Simulation summary

4H-silicon carbide, magnesium atom occupying a silicon lattice site next to a titanium atom occupying a silicon lattice site, 4H polytype, charge 0, spin 1, on the quasi-cubic site of Si and the quasi-cubic site of Si, about C1 symmetry, nucleus: Si with 4 C at 1.86 to 1.88 Å, 1.86 Å from the atom with the most spin by HSE06 (remark: the ground state is unsure; the isotropic part lacks core polarization) => isotropic HFCC of ²⁹Si 13.5 MHz, b(²⁹Si) (A∥ = a + 2b) -0.33 MHz
beta-silicon nitride, hafnium atom occupying a silicon lattice site next to a hafnium atom occupying a silicon lattice site, charge -1, spin 1/2, about C1 symmetry, nucleus: Si with 4 N at 1.67 to 1.77 Å, 3.07 Å from the atom with the most spin by DD-PBE0 on HSE06 geometries (remark: the isotropic part lacks core polarization) => isotropic HFCC of ²⁹Si -19.5 MHz, b(²⁹Si) (A∥ = a + 2b) -1.83 MHz
silicon (Si), substitutional sulfur atom next to fluorine at an interstitial site, charge 0, spin 1/2, about Cs symmetry, nucleus: Si with 1 S at 2.31 Å and 3 Si at 2.33 to 2.36 Å, 3.96 Å from the atom with the most spin by DD-PBE0 on HSE06 geometries (remark: probably depends on the cell's size; sensitive to the k-mesh; the isotropic part lacks core polarization) => isotropic HFCC of ²⁹Si -5.79 MHz, b(²⁹Si) (A∥ = a + 2b) -5.43 MHz
sinoite (disilicon dinitride oxide), carbon atom occupying a nitrogen lattice site next to a nitrogen antisite on the oxygen site, charge -1, spin 1/2, about C1 symmetry, nucleus: Si with 4 N at 1.62 to 1.77 Å, 4.38 Å from the atom with the most spin by r2SCAN on HSE06 geometries (remark: the isotropic part lacks core polarization) => isotropic HFCC of ²⁹Si -28.1 MHz, b(²⁹Si) (A∥ = a + 2b) -2.78 MHz
zinc-blende Si₀.₅Ge₀.₅ (No. 216), tin atom occupying a germanium lattice site next to a silicon vacancy, an ordered alloy, charge -1, spin 1/2, about Cs symmetry, nucleus: Si with 4 Ge at 2.39 to 2.40 Å, 7.14 Å from the atom with the most spin, mean of 2 alike by r2SCAN on HSE06 geometries (remark: sensitive to the k-mesh; the isotropic part lacks core polarization) => isotropic HFCC of ²⁹Si -6.42 MHz, b(²⁹Si) (A∥ = a + 2b) -1.90 MHz
hafnon (hafnium silicate), lanthanum atom occupying a hafnium lattice site next to a titanium atom occupying a hafnium lattice site, charge +1, spin 1, about C1 symmetry, nucleus: Si with 4 O at 1.60 to 1.64 Å, 1.64 Å from the atom with the most spin by r2SCAN on HSE06 geometries (remark: the isotropic part lacks core polarization) => isotropic HFCC of ²⁹Si 13.0 MHz, b(²⁹Si) (A∥ = a + 2b) -0.45 MHz
ordered Hf₀.₅Zr₀.₅O₂ (No. 7), aluminum atom occupying a hafnium lattice site next to a silicon atom occupying a hafnium lattice site, polar orthorhombic phase, Hf and Zr in alternate (001) planes, charge 0, spin 1/2, about C1 symmetry, nucleus: Si with 4 O at 1.67 to 1.70 Å, part of the defect, 2.86 Å from the atom with the most spin by PBEsol on HSE06 geometries (remark: a lower, rearranged state exists; the isotropic part lacks core polarization) => isotropic HFCC of ²⁹Si 1.72 MHz, b(²⁹Si) (A∥ = a + 2b) -0.40 MHz
alpha-quartz silica, carbon atom occupying a silicon lattice site next to a hafnium atom occupying a silicon lattice site, charge +1, spin 1/2, about C1 symmetry, nucleus: Si with 4 O at 1.59 to 1.68 Å, 1.68 Å from the atom with the most spin by PBEsol on HSE06 geometries (remark: the isotropic part lacks core polarization) => isotropic HFCC of ²⁹Si 36.6 MHz, b(²⁹Si) (A∥ = a + 2b) -0.79 MHz